{"compound": "orthorhombic In5GaP4Sb2", "space_group": "C222", "system": "neutral Sb_{P} defect, 24-atom cell", "method": "HSE12", "calculated largest energy gap near the Fermi level [eV]": 1.213, "calculated highest occupied to lowest unoccupied eigenvalue gap [eV]": 1.213}